Simulation summary

Calculations on the orthorhombic Cu2GeSe3(1 0 0) surface (6.0 Å thick) with PBE+D3(BJ) (remark: doubtful) yield a work function φ of 5.1 eV.
Calculations on the V(S)^{×} defect (site 1 of 2) in Cd2SSe [R3m] (periodic cell with 32 atoms) with DFT (r2SCAN) yield an average nearest-neighbor outward relaxation at the defect site of -0.214 angstrom and a maximum change in position of a host atom of 0.732 angstrom.
With DFT-PBEsol, we obtain for a neutral B interstitial in AlB2-type ZrB2 [P6/mmm] (24-atom cell) a D(E) averaged from about 0.4 eV below to about 0.4 eV above E_F of 0.155 states/eV per atom.
With DFT (r2SCAN), we obtain for the (110) surface of xenotime YPO4 [I41/amd] (4.9 Å film) a VBM depth below vacuum of 7.6 eV.